First-principles data

LAK on r²SCAN geometries predicts that heavily Lu-doped ZnO (P6₃mc) at a doping level of 5.9×10²⁰ cm⁻³ (1.39% of Zn replaced) (regularly spaced neutral dopants, constrained to the pristine r2SCAN cell, no SO coupling) (remark: the same calculation in HSE06 missed its lab check) has a Fermi energy EF above the valence-band maximum (VBM) of 2.310 eV, a doping-induced increase in optical bandgap of 0.936 eV, an electron conductivity effective mass of 0.400 m_0 and an unscreened free-carrier plasma energy of 1.42 eV.